Simulation summary

Calculations on Mg2Hg4TeSe5 (Cm) with LDA (remark: doubtful: it includes the strain energy of another functional's geometry) yield a mixing enthalpy with respect to Imm2 MgHg$_{2}$Te$_{3}$ and Imm2 MgHg$_{2}$Se$_{3}$ of 14.22 meV/atom.